DFT results

crystal, case, functional, remark, result
amorphous ternary oxide containing gallium and zinc in a mole ratio of 2 to 1, "Zn atom (bonded to 4 O at 1.91 to 2.07 Å), undefected host, quenched structure no. 8", r²SCAN with semicore states, such values missed their lab check; a learned potential made the glass, C_Q(⁶⁷Zn) -14.8 MHz
amorphous ternary oxide containing gallium and zinc in a mole ratio of 1 to 1, "Zn atom (bonded to 5 O at 1.86 to 2.26 Å), undefected host, quenched structure no. 8", LAK on r²SCAN geometries, "such values missed their lab check; a learned potential made the glass; the sign means little, as η is near 1", C_Q(⁶⁷Zn) 25.5 MHz
amorphous ternary oxide containing indium and zinc in a mole ratio of 1 to 1, "Zn atom (neighbours O at 1.86, 1.87 and 1.95 Å; nearest metal Zn at 2.56 Å; 2.09 Å from the defect) at an O vacancy (charge +2; the missing O was bonded to 1 In and 2 Zn; nearest metals Zn at 2.1 Å, Zn at 2.1 Å, In at 2.5 Å, In at 3.4 Å and Zn at 3.5 Å)", HSE06 on r²SCAN geometries, such values missed their lab check; a learned potential made the glass, C_Q(⁶⁷Zn) 49.5 MHz; η (EFG) 0.51
amorphous In-Ga-Zn-O (In:Ga:Zn = 5:1:6), "Zn atom (bonded to 4 O; 3.79 Å from the defect) at an O vacancy with one H 2.5 Å away (charge -1; as H on metal; the missing O was bonded to 3 In; the metals nearest to the vacant site are In at 1.9 Å, In at 2.2 Å, In at 2.4 Å, In at 2.5 Å and Ga at 3.6 Å)", HSE06 on r²SCAN geometries, "such values missed their lab check; a learned potential made the glass; it may ionize in a larger cell; metals trap two of the electrons, and in HSE06 such forms are almost never as stable as charge +1; includes a lasting rearrangement of the glass", C_Q(⁶⁷Zn) -14.6 MHz
amorphous In-Zn oxide (In:Zn = 1:5), "Zn atom (bonded to 5 O; 3.92 Å from the defect) at an O vacancy holding two H (charge 0; as two H on metals; the missing O was bonded to 4 Zn; nearest metals Zn at 1.9 Å, Zn at 1.9 Å, Zn at 2.3 Å, Zn at 2.4 Å and Zn at 3.1 Å)", HSE06 on r²SCAN geometries, "such values missed their lab check; a learned potential made the glass; the sign means little, as η is near 1", C_Q(⁶⁷Zn) 10.0 MHz
amorphous ternary oxide containing gallium and zinc in a mole ratio of 1 to 5, "Zn atom (bonded to 4 O; 2.69 Å from the defect) at an O vacancy holding one H (charge +1; as H on metal; the missing O was bonded to 5 Zn; nearest metals Zn at 1.9 Å, Zn at 2.3 Å, Zn at 2.3 Å, Zn at 2.4 Å and Zn at 2.7 Å)", LAK on r²SCAN geometries, such values missed their lab check; a learned potential made the glass, C_Q(⁶⁷Zn) 37.8 MHz
amorphous ternary oxide containing indium and zinc in a mole ratio of 2 to 1, "Zn atom (bonded to 4 O; 3.39 Å from the defect) at an O vacancy holding two H (charge +2; as one H on metal and a hydroxyl; the missing O was bonded to 4 In; nearest metals In at 1.9 Å, In at 2.0 Å, In at 2.4 Å, In at 2.6 Å and In at 3.3 Å)", LAK on r²SCAN geometries, such values missed their lab check; a learned potential made the glass; includes a lasting rearrangement of the glass, C_Q(⁶⁷Zn) 14.9 MHz
amorphous ternary oxide containing gallium and zinc in a mole ratio of 1 to 2, "Zn atom (bonded to 5 O at 1.94 to 2.40 Å), undefected host, quenched structure no. 3", LAK on r²SCAN geometries, such values missed their lab check; a learned potential made the glass, C_Q(⁶⁷Zn) -22.6 MHz
amorphous ternary oxide containing indium and zinc in a mole ratio of 1 to 3, "Zn atom (bonded to 4 O; 2.37 Å from the defect) (the lower in coupling of 2 such) at interstitial H (charge -1; as H on metal; nearest metals Zn at 1.6 Å, Zn at 2.4 Å, Zn at 2.4 Å, Zn at 2.7 Å and Zn at 3.2 Å)", HSE06 on r²SCAN geometries, such values missed their lab check; a learned potential made the glass; usually not the lowest form at this charge; includes a lasting rearrangement of the glass, C_Q(⁶⁷Zn) -19.1 MHz
amorphous In-Ga-Zn oxide (In:Ga:Zn = 1:2:1), "Zn atom (bonded to 4 O at 1.91 to 1.97 Å), defect-free, quenched sample 6", LAK on r²SCAN geometries, "such values missed their lab check; a learned potential made the glass; the sign means little, as η is near 1", C_Q(⁶⁷Zn) 15.4 MHz
amorphous In-Ga-Zn oxide (In:Ga:Zn = 1:3:6), "Zn atom (bonded to 4 O; 3.46 Å from the defect) at an O vacancy (charge 0; the missing O was bonded to 1 Ga and 3 Zn; nearest metals Ga at 1.4 Å, Zn at 1.7 Å, Zn at 1.8 Å, Zn at 2.5 Å and Zn at 3.5 Å)", r2SCAN, such values missed their lab check; a learned potential made the glass, C_Q(⁶⁷Zn) 18.3 MHz; η (EFG) 0.70
amorphous In-Ga-Zn-O (In:Ga:Zn = 2:1:3), "Zn atom (bonded to 4 O; 3.69 Å from the defect) at an O vacancy holding one H (charge -1; as H on metal; the missing O was bonded to 1 In and 3 Zn; nearest metals In at 1.6 Å, Zn at 2.0 Å, Zn at 2.0 Å, Zn at 2.2 Å and Zn at 3.1 Å)", LAK on r²SCAN geometries, "such values missed their lab check; a learned potential made the glass; it may ionize in a larger cell; metals trap two of the electrons, and in HSE06 such forms are almost never as stable as charge +1", C_Q(⁶⁷Zn) 12.0 MHz
amorphous ternary oxide containing indium and zinc in a mole ratio of 1 to 2, "Zn atom (bonded to 4 O at 1.93 to 2.00 Å), undefected host, quenched structure no. 3", LAK on r²SCAN geometries, such values missed their lab check; a learned potential made the glass, C_Q(⁶⁷Zn) 17.7 MHz
amorphous ternary oxide containing gallium and zinc in a mole ratio of 5 to 1, "Zn atom (bonded to 4 O; to 5 O without the defect; 3.46 Å from the defect) at an O vacancy (charge 0; the missing O was bonded to 3 Ga; nearest metals Ga at 1.5 Å, Ga at 1.7 Å, Ga at 2.9 Å, Ga at 3.0 Å and Zn at 3.5 Å)", LAK on r²SCAN geometries, such values missed their lab check; a learned potential made the glass, C_Q(⁶⁷Zn) 40.8 MHz
amorphous In-Ga-Zn-O (In:Ga:Zn = 1:1:4), "Zn atom (bonded to 4 O; 3.23 Å from the defect) at an O vacancy holding one H (charge -1; as H on metal; the missing O was bonded to 1 In and 2 Zn; nearest metals Zn at 1.6 Å, Zn at 1.8 Å, In at 1.8 Å, In at 2.8 Å and Zn at 2.8 Å)", HSE06 on r²SCAN geometries, "such values missed their lab check; a learned potential made the glass; metals trap two of the electrons, and in HSE06 such forms are almost never as stable as charge +1; the sign means little, as η is near 1", C_Q(⁶⁷Zn) -20.5 MHz
amorphous In-Ga-Zn-O (In:Ga:Zn = 3:2:1), "Zn atom (bonded to 4 O at 1.93 to 2.11 Å), undefected host, quenched structure no. 3", r²SCAN with semicore states, such values missed their lab check; a learned potential made the glass, C_Q(⁶⁷Zn) 21.3 MHz